Computed values

A surface Ir atom (bonded to 9 Ir, and to Cl of the adsorbate; 1.2 Å below the adsorbate-free surface's top heavy atom; one of 3 alike) beside reacted SnCl4 (split into ClSn (on Ir) and 3 × Cl (on Ir)) on Ir(111) slab with a p(2×2) array of O adatoms in threefold fcc positions (¼ monolayer) (adsorption density 0.98 nm⁻²) was studied in r²SCAN ΔSCF on r²SCAN+rVV10 geometries (remark: its lab check passed, but had no case like this; other products may be lower), where its Ir 4f7/2 binding energy (referenced to the Fermi level, calibrated to one measured line) equals 60.50 eV, its ΔBE(Ir 4f7/2) vs. the substrate peak equals -0.31 eV, its initial-state contribution to the substrate-referenced iridium 4f7/2 binding-energy shift equals -0.39 eV and its final-state relaxation term in BE(Ir 4f7/2) − BE(substrate Ir 4f7/2) equals 0.08 eV.